Calculated properties

CoPtNi2Si4 (I4mm, no. 107), I4mm chemical order, 20% hetero-pairs by HSE06 → average DOS within approximately ±0.4 eV of the Fermi level 0.206 states/eV per atom
LaMnNP (P4/nmm), +3% biaxial strain in the (001) plane by PBEsol+DMFT → maximum long-time d-shell magnetic moment in the paramagnetic phase 0.635 Bohr magnetons, max. instantaneous d moment 1.974 Bohr magnetons, effective mass enhancement 1.760
BaPdO3 (P63mc, no. 186), same cell size and shape as CaPdO3 by PBEsol (remark: doubtful) → hole effective mass (harmonic mean over directions) 3.160 m0
Mg5ZnSe3Te3 (P3m1, no. 156), +0.75% isotropic strain within the (11-20) plane by HSE06 → mean atomic volume 29.3 Å^3/atom